DFT results

Formula & Case & Theory & Remark & Internuclear distance r between the attacked silicon and the leaving oxygen [Å] & Distance between the attacked Si and the Cl of the molecule [Å] & Separation between the incoming molecule's Cl and the transferred H [Å] & Interatomic distance between the departing O and the migrating H [Å] \\
\hline
densified form of amorphous SiO$_{2}$ & reaction Si-O + HCl → Si-Cl + H-O of one molecule with one Si-O bond, product of attack on Si with 4 O ligands, at one bond of length 1.64 Å selected for a low TS, leaving O attached to 2 Si at 133° relative to the bond & r2SCAN+rVV10 & the glass is a bond-switching model & 2.89 & 2.04 & 2.66 & 0.97 \\
Zn$_{2}$SiO$_{4}$ glass & reaction Si-O + HCl → Si-Cl + H-O of one molecule with one Si-O bond, once reacted, for a typical 1.65 Å bond whose attacked Si has 4 O neighbours and whose leaving O has 1 Si and 2 Zn neighbours at 117° and 134° to the bond & r2SCAN+rVV10 & a learned potential made the glass; other bonds change too; the molecule splits at another bond first; the attacked bond doesn't fully break & 1.72 & 2.46 & 2.64 & 1.00 \\